{"formula": "an O vacancy near the interface of Al2O3 on Al0.25Ga0.75N(0001)", "case": "0.8 Å into the amorphous Al2O3 from interface 1, the Ga face, (0001), of Al0.25Ga0.75N against Al2O3", "xc": "HSE", "remark": "one site in one model; a metastable level; a nearby site is lower; a lower state of another sort isn't counted; a lower structure may be missing; this method missed its lab check", "trap energy E_T − E_V for the +2/+1 transition, with respect to the Al0.25Ga0.75N valence band [eV]": 2.42}